Computed values

1. a Σ13(320) grain boundary in Mo with S for its tight atom, in a 2-fold cell: PET-MAD (a learned potential) grain boundary segregation energy per defect -1.74 eV, excess volume 0.321 Å
2. (11-22) grain boundary in Ru with S at interstitial site 1 and vacancies at both the expanded site and the compressed site: DFT-r2SCAN grain boundary segregation energy per defect -1.67 eV, grain boundary formation energy 1.19 J m-2, excess volume 1.15 Å, specific resistance γR 1.076 fΩ m²
3. Σ11(113) Cu GB in a 4-fold simulation cell with solute C inserted into interstitial void 1: PET-MAD (a learned potential) grain boundary segregation energy per defect -0.714 eV, grain boundary formation energy 0.0733 J m-2, excess volume 0.200 Å
4. a (10-12) grain boundary in Ru with C in hole 3: PET-MAD (a learned potential) grain boundary segregation energy per defect 0.133 eV, excess volume 0.508 Å